rev-vdW-DF2 predicts that an ordered monolayer of the phosphonic acid C6H2F5O3P (R-PO(OH)2 → RPO3H* + ½ H2, R = pentafluorophenyl) on unmodified TiN (100) surface (3.2 × 10¹⁴ molecules/cm², 2 per cell) has a mean number of bonds to the surface of 2 per molecule and a mean bond length from the molecule's O to the surface's Ti of 2.10 Å.